{"formula": "silver orthothiophosphate", "sg": "No. 31", "case": "Mo_P, 1 in 4", "xc": "DFT-PBEsol", "net magnetic moment of the simulation cell (spin only) [μB]": 1, "max. atomic spin moment m_s [μB]": 0.529}
{"formula": "InAl2P3", "sg": "No. 146", "case": "neutral v_P (site 1 of 4), 48-atom cell", "xc": "DFT-PBEsol", "net magnetic moment of the simulation cell (spin only) [μB]": 1, "max. atomic spin moment m_s [μB]": 0.072}
{"formula": "Ruddlesden-Popper Ba2ZrO4", "case": "C_O (next to 2 Zr), 1 in 20", "xc": "DFT-PBEsol", "net magnetic moment of the simulation cell (spin only) [μB]": 2}
{"formula": "LiCa2NTe", "sg": "No. 123", "case": "Co_Li, 1 in 6", "xc": "AM05", "remark": "doubtful: the moment doesn't fit the electron count, so bands are partly filled on this k-mesh", "net magnetic moment of the simulation cell (spin only) [μB]": 2.213, "max. atomic spin moment m_s [μB]": 1.743}